{"compound": "SrAu₂P (strontium gold phosphide)", "space_group": "#119", "method": "r2SCAN", "gold 5d occupation number per atom": 9.6, "EF-referenced center of mass of the occupied Au 5d partial DOS [eV]": -4.92, "phosphorus 3p occupation number per atom": 4.2, "EF-referenced center of mass of the occupied P 3p partial DOS [eV]": -4.22}